Simulation summary

According to HSE, Co_Hf in monoclinic HfO2 (spin-polarized, total moment 3 μB at charge state +2 and 2 μB at charge state +1, not the lowest-energy structure but a metastable one at charge state +2) (remark: the same atoms are lower as another defect; the spin is unsure; such energies were too low in their lab check) has a vertical PL energy, conduction band electron captured by the defect at q = +2 of 4.33 eV.